| formula | symmetry | method | largest spin moment on one atom [μB] |
|---|---|---|---|
| manganese iron titanium oxide Mn3Fe2TiO8 | C2/m, monoclinic | PBE+U | 4.580 |